According to HISS, H_i defect in amorphous In-Ga-Zn oxide, cation ratio In:Ga:Zn = 1:4:1 (N = 174 atoms, sample 6, EF − E_CBM = 0, with respect to ½H2) (remark: a learned potential made the glass; the activation energy is too high, to judge by measurements) has a sum of the lowest formation energy and the long-range migration barrier, charge +1 of 1.07 eV.
According to r²SCAN, interstitial H in amorphous In-Ga-Sn oxide (In:Ga:Sn = 4:1:1) (155-atom sample no. 2, Fermi level at the conduction band minimum, against ½H2) (remark: a learned potential made the glass; the activation energy is too high, to judge by measurements on In-Ga-Zn oxides) has a sum of the lowest formation energy and the long-range migration barrier, charge +1 of -0.38 eV.
According to r²SCAN, H_i defect in amorphous In-Ga-Zn oxide, cation ratio In:Ga:Zn = 2:1:2 (mean over samples, EF = E_CBM, vs. ½H2) (remark: a learned potential made the glass; the activation energy is too high, to judge by measurements) has a sum of the lowest formation energy and the long-range migration barrier, charge +1 of -0.17 eV.
According to HISS, the H_i defect in amorphous In-Ga-Sn-Zn oxide (In:Ga:Sn:Zn = 2:1:1:2) (N = 145 atoms, sample 6, EF − E_CBM = 0, with respect to ½H2) (remark: a learned potential made the glass; the activation energy is too high, to judge by measurements on In-Ga-Zn oxides) has a sum of the lowest formation energy and the long-range migration barrier, charge +1 of 0.47 eV.